Computed values

[HSE06] Ge₂Sc₂SeTe₄(010) in Cm, slab thickness = 8.6 Å: theoretical band gap = 1.60 eV
[WC] BaCaTi₂O₆ in P4/mmm: theoretical band gap = 1.76 eV
[PBE] TiSnSe₄(110) in Imma, slab thickness = 8.0 Å: theoretical band gap = 0.26 eV
[optB88-vdW] gold: theoretical band gap = 0.00 eV [expt.: band gap 0 eV (a metal, no gap)]